formula & space group & method & remark & result & expt. \\
\hline
YAgSn2Se4 & P2/m, monoclinic & r²SCAN+rVV10 shifted to the HSE06 gap & - & calculated excess of the optical onset over the energy gap 0.57 eV; direct absorption onset at α = 10 μm⁻¹ 2.05 eV; α_dir(589 nm) 16 per μm; ideal solar cell efficiency η (thickness L = 0.5 μm, direct absorption) 19.0 % & - \\
AcVO3 & Imma, orthorhombic & r²SCAN+U shifted to the HSE06 gap & - & static refractive index n(0) 2.27; high-frequency dielectric constant ε_∞ 5.13; n at 589 nm 2.42; long-wavelength refractive-index anisotropy 0.199; birefringence (λ = 589 nm) 0.368; direct absorption onset at α = 1 μm⁻¹ 2.70 eV & - \\
RuI3Br & P21/m & r²SCAN+rVV10 & - & Ru–Br nearest-neighbor distance 2.51 Å; Ru–I nearest-neighbor distance 2.59 Å & - \\
MnIn2SbSe6 & C2/c, monoclinic & r²SCAN+rVV10 & - & enthalpy of formation -0.5 eV/atom & - \\
LaZnSi2 & I41/amd & r2SCAN & - & electric field gradient V_zz at La 1.87 ×10²¹ V/m²; η_Q(La) 0.09; magnitude of the La quadrupole coupling constant 9.32 MHz; position of the highest-frequency peak in the lanthanum NQR spectrum 2.00 MHz; electric field gradient V_zz at Zn 2.98 ×10²¹ V/m²; η_Q(Zn) 0.94 & - \\
Ti6RhSb2 & P-62m, hexagonal & r2SCAN & - & density of states at the Fermi level 0.73 per eV per atom & - \\
La2Ir4SbAs3 & P-4m2 & r2SCAN & - & plasma frequency 3.21 eV; RMS Fermi velocity 4.26 ×10⁵ m/s; product of resistivity and mean free path 21.9 ×10⁻¹⁶ Ω m²; lowest plasma frequency ω_p 3.19 eV; maximum plasma energy ħω_p 3.22 eV; product of bulk resistivity and mean free path (ρ_0λ) along the optimal axis 20.3 ×10⁻¹⁶ Ω m² & - \\
BaInF5 & C2/c, monoclinic & r2SCAN & - & K/G 3.49; P-wave velocity V_P 4.36 km/s; shear sound velocity 1.98 km/s; mean sound velocity v_m 2.24 km/s; T_Debye 246 K; κ_L,min 0.63 W m-1 K-1 & - \\
Li2Fe(PO4)2 & P-1, triclinic & r²SCAN+U & - & electron occupation of the 3d subshell per iron atom 5.6; occupied Fe 3d band center relative to the valence band maximum -5.71 eV; electron occupation of the 3p subshell per phosphorus atom 1.0; occupied P 3p band center relative to the valence band maximum -4.84 eV; electron occupation of the 2p subshell per oxygen atom 5.0; occupied O 2p band center relative to the valence band maximum -2.65 eV & - \\
K2GeSe3 & P-1, triclinic & r²SCAN+rVV10 & - & modulus of rigidity 8.6 GPa; Young's modulus E 22.2 GPa; transverse contraction ratio 0.29; density 3.49 g/cc; bulk modulus −V(∂P/∂V) 17.6 GPa; universal anisotropy factor A_U 1.5 & density = 3.48 g/cm³ (triclinic, directly measured density) \\
C8H4Br3N & P21/c, monoclinic & r²SCAN + spin-orbit coupling & - & SOC-induced valence-band spin splitting 0.00 meV; valence-band spin-splitting coefficient α 0.00 eV Å; spin splitting of the conduction band 0.00 meV; conduction-band spin-splitting constant α 0.00 eV Å & - \\
Sc4MgIn5 & P4/mmm & r2SCAN & - & absorptive part ε_2 of the interband dielectric function averaged from 800 to 2500 nm 32 & - \\
double perovskite Cs2NaScCl6 & - & HSE06 & - & calculated smallest direct band-gap energy E_g,dir 5.54 eV; calculated band gap with SOC 5.51 eV & - \\
La7ZnCl12 & R-3, rhombohedral & HSE06 & HSE06 closes the semilocal gap, though in our runs on magnetic salts it nearly always widened so narrow a gap, so its electrons may have settled in another state & largest unsigned sphere-projected magnetic moment among lanthanum sites 0.45 μB & - \\
Fe3Rh4Si & I4/mmm, tetragonal & r2SCAN & - & reflection dip wavelength λ_dip 720 nm; reflectivity at the dip wavelength 51 % & - \\
CsY2InS4 & P-6m2, hexagonal & r²SCAN+rVV10 & - & valence-band separation E_v1 − E_v2 0.91 eV & - \\